According to hybrid DFT (HSE06), orthorhombic RbSr2TaO5 [Immm, No. 71] has a lowest zone-center optical phonon frequency (negative if imaginary) of 73.31 cm-1.
According to DFT (PBEsol), cubic Na2ZrBr6 [Fm-3m, No. 225] (remark: doubtful) has a directionally averaged hole effective mass (harmonic mean) of 1.052 m0.